First-principles data

F7FeHfTl in Cmcm, No. 63 by PBE+U -> energy of formation -3.3 eV per atom
ordered Mg0.5Hg0.25Zn0.25S in Cm, No. 8 by PBEsol -> energy of formation -0.9 eV per atom